AlSnO3 (space group P-31m) by MACE-MPA-0+D3(BJ) (machine-learned potential) (remark: without LO-TO splitting) → top optical phonon 681 cm⁻¹